NbPd5 in C2/m, #12, Pt atom occupying a Pd lattice site (Pt_Pd) (site 2 of 3), x_Pt = 3.33% by HSE → density of states within about 0.4 eV of the Fermi level 0.565 states/eV per atom
HfZrTaSi6 in P2 by HSEsol → density of states within about 0.4 eV of the Fermi level 0.218 states/eV per atom